First-principles data

r²SCAN predicts that CsRbTl2Hg2S4 (No. 3) has a shortest Hg–neighbor distance in the first coordination shell of 2.340 Å and a maximum distance from Hg to its first-shell neighbors of 2.342 Å.

HSE predicts that ordered Mg0.5Hg0.5O (No. 166) (at 12 GPa) (remark: doubtful: two programs disagree under PBEsol) has a shortest Hg–neighbor distance in the first coordination shell of 1.957 Å and a maximum distance from Hg to its first-shell neighbors of 1.957 Å.